crystal & system & theory & remark & result \\
\hline
amorphous Ga-Zn mixed oxide with a molar Ga-to-Zn ratio of 1:1 & O vacancy holding one H (charge 0; as H on metal; the missing O was bonded to 2 Ga and 1 Zn; nearest metals Ga at 1.8 Å, Ga at 1.8 Å, Ga at 3.5 Å, Zn at 3.6 Å and Zn at 3.6 Å) & HSE06 & not checked against measurements; a learned potential made the glass & relative energy E_rel (zero at the mean of the two neighboring charge states, positive for a never-stable form) 0.73 eV \\
amorphous In-Zn mixed oxide with a molar In-to-Zn ratio of 1:5 & O vacancy holding one H (charge 0; as H on metal; the missing O was bonded to 2 In and 1 Zn; nearest metals In at 2.3 Å, Zn at 2.5 Å, Zn at 2.6 Å, In at 2.7 Å and In at 2.8 Å) & HSE06 & not checked against measurements; a learned potential made the glass; the structure isn't a minimum in HSE06 & relative energy E_rel (zero at the mean of the two neighboring charge states, positive for a never-stable form) 1.75 eV \\
amorphous InGaZnO_x (In/Ga/Zn molar ratio 3/1/2) & interstitial H (charge 0; as H on metal; nearest metals Zn at 1.7 Å, Zn at 1.9 Å, In at 2.7 Å, Ga at 3.1 Å and In at 3.3 Å) & HSE06 & not checked against measurements; a learned potential made the glass; the structure isn't a minimum in HSE06 & energy gained per defect on disproportionation into the two neighbouring charge states, positive if this form is never stable, hydride only at -1 1.88 eV \\
amorphous InGaZnO_x (In/Ga/Zn molar ratio 2/1/2) & interstitial H (charge 0; as H on metal; nearest metals Zn at 1.7 Å, Ga at 2.0 Å, In at 2.9 Å, In at 3.0 Å and Ga at 3.2 Å) & HSE06 & not checked against measurements; a learned potential made the glass; the structure isn't a minimum in HSE06 & energy gained per defect on disproportionation into the two neighbouring charge states, positive if this form is never stable, hydride only at -1 2.32 eV \\